{"formula": "manganese disulfide", "sg": "Pnnm", "experimental value": "MnS2 (hauerite (pyrite type), Pa-3): density = 3.444 g/cm³ (calculated from lattice constants, X-ray cell); MnS2 (hauerite, Pa-3): bulk modulus = 76 GPa (powder, isothermal, static compression)", "xc": "DFT-r2SCAN", "modulus of elasticity in shear [GPa]": 36.0, "Young's modulus [GPa]": 93.0, "Poisson's ratio σ": 0.29, "density ρ [g/cc]": 3.78, "K [GPa]": 75.0, "universal elastic anisotropy index": 0.07}